Simulation summary

second intermediate in the aqueous cleavage of the Si-N bond of Si(OH)2-NH in the ring Si(OH)2NH(SiH2NH)2 (a cluster model of silicon nitride) by H3PO4, 3 further explicit waters, etchant at 1 mol/L, associative path; at this point: adduct / ωB97M-V/SMD//B3LYP-D4 / bond order (Wiberg) of the Si–N linkage to the departing fragment 0.40 / intrinsic atomic orbital partial charge on the central silicon atom 1.80 e / leaving-nitrogen IAO charge -0.95 e
third intermediate in the aqueous cleavage of the Si-N bond of Si(CH3)(NH2)2-NHSiH3 (a cluster model of SiCN) by acid hydrolysis with H3O⁺, 3 further explicit waters, etchant at 1 mol/L, associative path; at this point: adduct / ωB97M-V/SMD//B3LYP-D4 / bond order (Wiberg) of the Si–N linkage to the departing fragment 0.39 / intrinsic atomic orbital partial charge on the central silicon atom 1.68 e / leaving-nitrogen IAO charge -0.93 e / Wiberg bond index (WBI) for the new Si-O bond 0.75